First-principles data

Q: What does r²SCAN give for InSbSi2Te6 [R3] (temperature: 300, doping: 20)?
A: The complexity factor (n-type, 10²⁰ carriers/cm³, 300 K) is 5.0, the n-type PF_best/PF_worst at 300 K and the optimal doping for the best axis is 11.0, the Nv*K* for holes (p = 10²⁰ cm⁻³, T = 300 K) is 5.1 and the p-type power factor anisotropy at 300 K (best-axis peak over worst-axis value at the same doping) is 1.7.